DFT (LDA) run on WSnTeSe₃ in C2/m, no. 12 (remark: doubtful: it includes the strain energy of another functional's geometry) finished: energy of mixing from WSnTe4 and WSnSe4 in the Imma structure = -7.928 meV/atom